Computed values

When an O atom (bonded to 2 In and 1 Ga; 2.85 Å from the defect) at an O vacancy (charge +2; the missing O was bonded to 1 In and 2 Ga; nearest metals In at 2.0 Å, Ga at 2.7 Å, Ga at 3.0 Å, Ga at 3.2 Å and Ga at 3.7 Å) in low-density amorphous InGaZnO4 (4.75 g/cm³) is calculated with LAK on r²SCAN geometries (remark: such values missed their lab check; a learned potential made the glass; includes a lasting rearrangement of the glass), the oxygen-17 quadrupolar coupling C_Q is 5.91 MHz.